- orthorhombic CaSrBa₂S₄ [Cmmm]: TPSS (remark: doubtful: it includes the strain energy of another functional's geometry) energy of mixing from Sr3CaS4 and Ba3CaS4 in the Cmmm structure 36.70 meV/atom